## C12H16Cl4N2Pd in C2/m
r2SCAN+rVV10 results
mean Bader effective charge QB of N: -1.37 e
mean Bader effective charge QB of H: 0.15 e
mean Bader effective charge QB of Pd: 0.67 e
mean Bader effective charge QB of C: 0.17 e
mean Bader effective charge QB of Cl: -0.58 e

## Co3Zn10 in Fmm2
DFT (r2SCAN) results
mean Bader effective charge QB of Co: -0.21 e
mean Bader effective charge QB of Zn: 0.06 e

## Ca3Zn4Al7 in C2/m, #12
DFT (r2SCAN) results
mean Bader effective charge QB of Ca: 1.32 e
mean Bader effective charge QB of Zn: -1.39 e
mean Bader effective charge QB of Al: 0.23 e

## Ba8Pd2In in C2/m, #12
DFT (r2SCAN) results
mean Bader effective charge QB of Ba: 0.77 e
mean Bader effective charge QB of Pd: -1.99 e
mean Bader effective charge QB of In: -2.14 e

## BaMgVF7 in P2_1/c, #14
r2SCAN+U results
mean Bader effective charge QB of Ba: 1.77 e
mean Bader effective charge QB of Mg: 1.79 e
mean Bader effective charge QB of V: 2.12 e
mean Bader effective charge QB of F: -0.81 e

## KTl3Ce2Se6 in C2/m, #12
r2SCAN+rVV10 results
mean Bader effective charge QB of K: 0.79 e
mean Bader effective charge QB of Tl: 0.56 e
mean Bader effective charge QB of Ce: 1.82 e
mean Bader effective charge QB of Se: -1.02 e

## C4H4Br2O2 in Pbca, #61
r2SCAN+rVV10 results
mean Bader effective charge QB of C: 0.50 e
mean Bader effective charge QB of H: 0.13 e
mean Bader effective charge QB of O: -1.16 e
mean Bader effective charge QB of Br: -0.11 e

## AgIn5Te8 in P-42m, #111
r2SCAN+rVV10 results
mean Bader effective charge QB of Ag: 0.11 e
mean Bader effective charge QB of In: 0.80 e
mean Bader effective charge QB of Te: -0.51 e

## ZnGa4Al4 in I4/mmm
DFT (r2SCAN) results
mean Bader effective charge QB of Zn: -0.11 e
mean Bader effective charge QB of Ga: -0.42 e
mean Bader effective charge QB of Al: 0.44 e

## MgMoFe4 in F-43m, #216
DFT (r2SCAN) results
mean Bader effective charge QB of Mg: 1.58 e
mean Bader effective charge QB of Mo: 0.03 e
mean Bader effective charge QB of Fe: -0.40 e

## Sc4Ir2PdZn in R-3m
DFT (r2SCAN) results
mean Bader effective charge QB of Sc: 1.59 e
mean Bader effective charge QB of Ir: -2.24 e
mean Bader effective charge QB of Pd: -1.27 e
mean Bader effective charge QB of Zn: -0.62 e

## AgTeO4 in P2_1/c, #14
DFT (r2SCAN) results
mean Bader effective charge QB of Ag: 1.12 e
mean Bader effective charge QB of Te: 3.42 e
mean Bader effective charge QB of O: -1.14 e

## Pt3CuGa in C2/c
DFT (r2SCAN) results
mean Bader effective charge QB of Pt: -0.45 e
mean Bader effective charge QB of Cu: 0.40 e
mean Bader effective charge QB of Ga: 0.94 e

## Tl(BF4)F in P-1, #2
DFT (r2SCAN) results
mean Bader effective charge QB of Tl: 1.45 e
mean Bader effective charge QB of B: 2.52 e
mean Bader effective charge QB of F: -0.79 e

## Fe2WGa in Fm-3m, #225
DFT (r2SCAN) results
mean Bader effective charge QB of Fe: -0.14 e
mean Bader effective charge QB of W: 0.23 e
mean Bader effective charge QB of Ga: 0.05 e

## Ag4ZnCl6 in Cc, #9
r2SCAN+rVV10 results
mean Bader effective charge QB of Ag: 0.60 e
mean Bader effective charge QB of Zn: 1.15 e
mean Bader effective charge QB of Cl: -0.59 e

## Co3B in I-4, #82
DFT (r2SCAN) results
mean Bader effective charge QB of Co: 0.17 e
mean Bader effective charge QB of B: -0.50 e

## Li2TlScCl6 in R-3, #148
r2SCAN+rVV10 results
mean Bader effective charge QB of Li: 0.91 e
mean Bader effective charge QB of Tl: 0.80 e
mean Bader effective charge QB of Sc: 2.02 e
mean Bader effective charge QB of Cl: -0.77 e

## Cs2CeHgCl6 in Pmmn, #59
r2SCAN+rVV10 results
mean Bader effective charge QB of Cs: 0.90 e
mean Bader effective charge QB of Ce: 2.17 e
mean Bader effective charge QB of Hg: 0.10 e
mean Bader effective charge QB of Cl: -0.68 e

## ZrNbRu2 in P4/mmm, #123
DFT (r2SCAN) results
mean Bader effective charge QB of Zr: 1.52 e
mean Bader effective charge QB of Nb: 1.16 e
mean Bader effective charge QB of Ru: -1.34 e

## CaCu2In9 in I4_1/amd, #141
DFT (r2SCAN) results
mean Bader effective charge QB of Ca: 1.40 e
mean Bader effective charge QB of Cu: -0.30 e
mean Bader effective charge QB of In: -0.09 e

## CoV3O8 in P1, #1
r2SCAN+U results
mean Bader effective charge QB of Co: 1.48 e
mean Bader effective charge QB of V: 2.31 e
mean Bader effective charge QB of O: -1.05 e

## Ba8PdGa2 in C2/m, #12
r2SCAN+rVV10 results
mean Bader effective charge QB of Ba: 0.68 e
mean Bader effective charge QB of Pd: -1.63 e
mean Bader effective charge QB of Ga: -1.91 e

## C16H12F3NO2 in P-1, #2
r2SCAN+rVV10 results
mean Bader effective charge QB of C: 0.12 e
mean Bader effective charge QB of H: 0.07 e
mean Bader effective charge QB of O: -0.49 e
mean Bader effective charge QB of N: 0.36 e
mean Bader effective charge QB of F: -0.68 e